Computed values

3C-carborundum (space group #216), Pt-on-C substitution (Pt(C)), charge state q = 0 | PBEsol (partly with r2SCAN force constants) + T-matrix and Boltzmann transport (remark: the same calculation in r2SCAN missed its lab check; from a small supercell, whose images affect the defect strongly) | threshold defect concentration (lowering the lattice thermal conductivity at 300 K by 10%): 1.8e+18 cm⁻³ | threshold defect concentration (lowering the lattice thermal conductivity at 300 K by 50%): 3e+19 cm⁻³